First-principles data

## geikielite (MgTiO3) (space group R-3)
r²SCAN results
dimensionless Fröhlich hole–LO-phonon coupling strength: 4.1
Fröhlich coupling constant α_e: 5.3

## CsMgAs (space group P4/nmm)
r²SCAN results
dimensionless Fröhlich hole–LO-phonon coupling strength: 1.8
Fröhlich coupling constant α_e: 1.2

## tetragonal PtS (space group P4_2/m)
r²SCAN results
dimensionless Fröhlich hole–LO-phonon coupling strength: 0.088
Fröhlich coupling constant α_e: 0.076

## hexagonal Li2O2 (space group P63/mmc)
r²SCAN results
dimensionless Fröhlich hole–LO-phonon coupling strength: 7.1
Fröhlich coupling constant α_e: 3.3

## tetragonal Al2GeMgN4 (space group I-42m)
r²SCAN results
dimensionless Fröhlich hole–LO-phonon coupling strength: 1.9
Fröhlich coupling constant α_e: 0.68

## cubic Cu3La3Sb4 (space group I-43d)
r²SCAN results
dimensionless Fröhlich hole–LO-phonon coupling strength: 0.26
Fröhlich coupling constant α_e: 0.14

## monoclinic ordered Ga0.75Al0.25N (space group Cm)
r²SCAN results
dimensionless Fröhlich hole–LO-phonon coupling strength: 1.5
Fröhlich coupling constant α_e: 0.51

## rhombohedral I6Na2RbSm (space group R3)
r²SCAN results
dimensionless Fröhlich hole–LO-phonon coupling strength: 6.5
Fröhlich coupling constant α_e: 10

## monoclinic B2Ba2MgS6 (space group C2/m)
r²SCAN results
dimensionless Fröhlich hole–LO-phonon coupling strength: 3.4
Fröhlich coupling constant α_e: 2.6

## cubic Cl6Fr2Pd (space group Fm-3m)
r²SCAN results
dimensionless Fröhlich hole–LO-phonon coupling strength: 6.2
Fröhlich coupling constant α_e: 3.3

## orthorhombic GeMgN2
r²SCAN results
dimensionless Fröhlich hole–LO-phonon coupling strength: 1.4
Fröhlich coupling constant α_e: 0.62

## wurtzite BP
r²SCAN results
dimensionless Fröhlich hole–LO-phonon coupling strength: 0.0090
Fröhlich coupling constant α_e: 0.0085

## triclinic ordered GeSe0.25S0.75 (space group P-1)
r²SCAN results
dimensionless Fröhlich hole–LO-phonon coupling strength: 0.76
Fröhlich coupling constant α_e: 0.49

## CdZn4Se4S (space group Imm2)
r²SCAN results
dimensionless Fröhlich hole–LO-phonon coupling strength: 0.93
Fröhlich coupling constant α_e: 0.42

## orthorhombic Ba2SiO4 (space group Pnma)
r²SCAN results
dimensionless Fröhlich hole–LO-phonon coupling strength: 9.6
Fröhlich coupling constant α_e: 3.7

## rhombohedral BiAlO3 (space group R3c)
r²SCAN results
dimensionless Fröhlich hole–LO-phonon coupling strength: 3.7
Fröhlich coupling constant α_e: 1.6